Within r2SCAN+rVV10, the reaction HF(g) → F(surface) + 1/2 H2(g) on (010) face of orthorhombic NiSi (Pnma, b shortest), initially bare, with fluorine adsorbed at an areal density of 0.9 atoms nm⁻² (1.13 nm² supercell) (remark: not checked against measurements; a rebuilt layer, which a real surface needn't reach; the starting surface has a lower form) is found to have an avg. reaction energy, zero to current coverage of -1.90 eV.